Calculated properties

Within GFN1-xTB (tight binding), B2NP [Pmc21, orthorhombic] is found to have an electron effective mass m* of 2.10 m₀.